Calculated properties

Calculations on the (10-10) hexagonal zinc sulfide surface (film 13.1 angstroms in thickness) with DFT-PBEsol yield a surface energy γ of 0.47 J m⁻².
Calculations on the (10-10) wurtzite aluminum phosphide surface (P6_3mc) (film 13.4 angstroms in thickness) with optB88-vdW (remark: doubtful: it includes the strain energy of another functional's geometry) yield a surface energy γ of 1.01 J m⁻².
With DFT-PBEsol, we obtain for the (010) Al3P2As surface (Imm2) (film 5.9 angstroms in thickness) a surface energy γ of 1.03 J m⁻².
Calculations on the (100) face of Ta2Si (ditantalum silicide) (I4/mcm) (film 9.2 angstroms in thickness) with DFT-PBEsol yield a surface energy γ of 3.39 J m⁻².
Calculations on the (11-20) 3R-silver gallium oxide surface (film 6.0 angstroms in thickness) with DFT (LDA) (remark: doubtful: it includes the strain energy of another functional's geometry) yield a surface energy γ of 1.20 J m⁻².
Calculations on the (100) face of vanadium dioxide(B) (C2/m) (film 11.5 angstroms in thickness) with DFT (r2SCAN) (remark: doubtful: it includes the strain energy of another functional's geometry) yield a surface energy γ of 0.88 J m⁻².
Calculations on the (001) NaBiSe2 surface (Fd-3m) (film 6.0 angstroms in thickness) with DFT-PBE yield a surface energy γ of 0.17 J m⁻².
Calculations on the (001) NaSb surface (P2_1/c) (film 16.4 angstroms in thickness) with PW91 (remark: doubtful: it includes the strain energy of another functional's geometry) yield a surface energy γ of 0.19 J m⁻².
Calculations on the (11-20) LiCaGaAs2 surface (P3m1) (film 8.3 angstroms in thickness) with DFT-PBEsol yield a surface energy γ of 0.64 J m⁻².
Calculations on the (11-20) InGaNAs surface (R3m) (film 5.7 angstroms in thickness) with PET-OMat-S (machine-learned potential) yield a surface energy γ of 0.66 J m⁻².
With DFT-PBEsol, we obtain for the (11-20) surface of Ga3PAs2 (P3m1) (3.9 Å film) a surface energy γ of 0.59 J m⁻².
With DFT-PBE, we obtain for the (10-10) surface of CuAl3 (P-3m1) (4.8 Å film) (remark: doubtful: it includes the strain energy of another functional's geometry) a surface energy γ of 0.61 J m⁻².
Calculations on the (100) surface of NiIrSi2 (Pmn21) (5.2 Å film) with MACE-MPA-0 (machine-learned potential) yield a surface energy γ of 1.90 J m⁻².
Calculations on the (110) IrCo2Ni surface (Pmmm) (film 4.2 angstroms in thickness) with revPBE (remark: not the ground state; doubtful: it includes the strain energy of another functional's geometry) yield a surface energy γ of 1.83 J m⁻².
With Stillinger-Weber (force field), we obtain for the (010) Zn3STe2 surface (Cm) (film 6.3 angstroms in thickness) a surface energy γ of 0.84 J m⁻².
With DFT (LDA), we obtain for the (110) face of orthorhombic tridymite (silica) (C222_1) (film 8.7 angstroms in thickness) (remark: doubtful: it includes the strain energy of another functional's geometry) a surface energy γ of 0.97 J m⁻². Measurements on SiO2 (phase not stated) find a mean surface energy of 0.307 J/m² (silica).
With DFT (r2SCAN), we obtain for the (110) CoPd2Ni surface (Pmm2) (film 8.5 angstroms in thickness) (remark: doubtful: it includes the strain energy of another functional's geometry) a surface energy γ of 1.63 J m⁻².
Calculations on the (11-20) surface of Ag2LiCl2Br (P3m1) (5.8 Å film) with PBE+D3 (remark: doubtful: it includes the strain energy of another functional's geometry) yield a surface energy γ of 0.51 J m⁻².
Calculations on the (11-20) YSc2AlN4 surface (R3m) (film 7.9 angstroms in thickness) with PET-MAD-S 1.6 (machine-learned potential) yield a surface energy γ of 2.52 J m⁻².
With DFT-PBE, we obtain for the (110) NaPb surface (P4/mmm) (film 11.9 angstroms in thickness) (remark: doubtful: it includes the strain energy of another functional's geometry) a surface energy γ of 0.29 J m⁻².
With MACE-MPA-0 (machine-learned potential), we obtain for the (11-20) anti-CdI2-type dititanium oxide surface (P-3m1) (film 7.4 angstroms in thickness) a surface energy γ of 1.83 J m⁻².
With MACE-MPA-0 (machine-learned potential), we obtain for the (11-20) ZrTa2C3 surface (P-3m1) (film 9.6 angstroms in thickness) a surface energy γ of 2.88 J m⁻².
With DFT-PBE, we obtain for the (001) CuZnS4 surface (P2_1/c) (film 8.9 angstroms in thickness) a surface energy γ of 0.19 J m⁻².
With DFT-PBEsol, we obtain for the (100) AuTlSe2 surface (I-4m2) (film 3.7 angstroms in thickness) (remark: doubtful: the cells may differ in a second way, such as a distortion that only some of them made, so their differences needn't come from the stated change) a surface energy γ of 0.27 J m⁻².
With DFT-PBE, we obtain for the (10-10) L11 PtAg surface (film 5.7 angstroms in thickness) a surface energy γ of 1.36 J m⁻².
With DFT (LDA), we obtain for the (110) B2 AlNi surface (film 22.5 angstroms in thickness) (remark: doubtful: it includes the strain energy of another functional's geometry) a surface energy γ of 2.10 J m⁻².
Calculations on the (110) face of Li2GeO3 (lithium metagermanate) (Cmc2_1) (film 14.3 angstroms in thickness) with RPBE (remark: doubtful: it includes the strain energy of another functional's geometry) yield a surface energy γ of 0.89 J m⁻².
With PET-MAD-S 1.6 (machine-learned potential), we obtain for the (11-20) surface of Ge2SiC (P3m1) (3.6 Å film) a surface energy γ of 0.60 J m⁻².
With DFT-PBEsol, we obtain for the (111) surface of L12 ScIr3 (Pm-3m) (9.0 Å film) a surface energy γ of 2.34 J m⁻².
Calculations on the (100) MnP-type nickel germanide surface (film 5.4 angstroms in thickness) with MACE-MPA-0 (machine-learned potential) yield a surface energy γ of 1.41 J m⁻².
Calculations on the (110) surface of CoFe (Pm-3m) (11.9 Å film) with DFT-PBEsol yield a surface energy γ of 2.61 J m⁻².
Calculations on the (11-20) GaAlSb2 surface (P3m1) (film 4.4 angstroms in thickness) with BLYP+D3 yield a surface energy γ of 0.53 J m⁻².